Calculated properties

Formula  Symmetry  Case  Theory  Remark  Energy released on reaction with solid S (RPA) [eV per S atom]
dicobalt carbide  Pnnm, orthorhombic  -  the RPA on a reaction (on r2SCAN's orbitals)  -  1.14
Ge1 Mo1  P2₁3, cubic  -  the RPA on a reaction (on r2SCAN's orbitals)  -  1.42
Mo1 Ni1 Si1  Pnma, orthorhombic  -  the RPA on a reaction (on r2SCAN's orbitals)  -  1.24
Cu7Si  Fm-3m  -  the RPA on a reaction (on r2SCAN's orbitals)  -  1.05
MnP-type molybdenum monoarsenide  -  -  the RPA on a reaction (on r2SCAN's orbitals)  -  1.31
Ni7Si  Fm-3m  -  the RPA on a reaction (on r2SCAN's orbitals)  -  0.87
FeCo2B  Pnma  -  the RPA on a reaction (on r2SCAN's orbitals)  -  0.84
C15b HfNi₅  -  -  the RPA on a reaction (on r2SCAN's orbitals)  -  1.74
Pd3Cu5  Im-3m  reaction: uptake_S  the RPA on a reaction (on r2SCAN's orbitals, with some energies from r2SCAN)  with the correction of another form of a product  0.73
A15 Mo₃Ge  Pm3̄n, cubic  -  the RPA on a reaction (on r2SCAN's orbitals)  -  1.34
Co4 Fe3 Si1  I4/mmm, tetragonal  -  the RPA on a reaction (on r2SCAN's orbitals)  -  0.82